Task: estimate the HSE06 result for V_C–V_C in carbon (Fd-3m, #227) (in its lowest form at each charge) (remark: the spin is unsure; it may have changed its form).
Answer: transition level above the valence band top at -2% biaxial strain in the (001) plane in the most favourable orientation (0/-1) 2.411 eV